Y2CS (R-3m), neutral S vacancy, 28-atom cell, from the pure elements by r2SCAN+rVV10 -> formation energy 5.18 eV
BaCuSi (1 0 0) (P4/nmm, No. 129), film thickness 8.3 Å by HSE06 (remark: doubtful) -> WF 2.77 eV
ScNbO$_4$ (0 1 0) (C2/c, No. 15), film thickness 15.7 Å by PBEsol (remark: doubtful: the cells may differ in a second way, such as a distortion that only some of them made, so their differences needn't come from the stated change) -> valence band maximum below the vacuum level 6.83 eV
La5CS4 (I4/m), (110) surface, 19.3 Å film by r2SCAN -> density of electronic states g(E) within roughly 0.2 eV on either side of the Fermi level 0.418 states/eV per atom